Calculated properties

Calculations on a Te dopant on a Sb site (site 2 of 4) in Al1 As2 In5 Sb4 in P1, triclinic (1/12 substitution) with DFT-PBEsol (remark: doubtful: the k-mesh, or the interpolation on it, may be too coarse) yield a substitution energy of -0.2 eV.
With r2SCAN+SOC, we obtain for a Bi dopant on a Te site in stannite Cu₂CdGeTe₄ (1/16 substitution) (remark: doubtful: it includes the strain energy of another functional's geometry) a substitution energy of 1.1 eV.